DFT results

Crystal & Case & Theory & Remark & log10 of the ratio of the uptake rate on Si$_{3}$N$_{4}$ to that on SiO$_{2}$ at 150 °C & log10 of the ratio of the uptake rate on Si$_{3}$N$_{4}$ to that on SiO$_{2}$ at 250 °C & log10 of the ratio of the uptake rate on Si$_{3}$N$_{4}$ to that on SiO$_{2}$ at 350 °C \\
\hline
a-Si$_{3}$N$_{4}$ (4.3 NH$_{2}$/nm², 4.3 NH/nm²) vs. a-SiO$_{2}$ (4.1 OH/nm²) & initial uptake of HfCl4 after the inhibitor butanal (100 Pa; a full layer wherever it stays), 10 Pa precursor partial pressure & transition-state theory on rev-vdW-DF2//r²SCAN+rVV10 (no better than guessing on published processes) & this method missed its lab check on sticking probabilities; first steps on ideal surfaces, not a film's selectivity; one patch of a glass that a learned potential made; the slab has a lower form; this approach missed its lab check on selectivity & 0.1 & 0.4 & 1.0 \\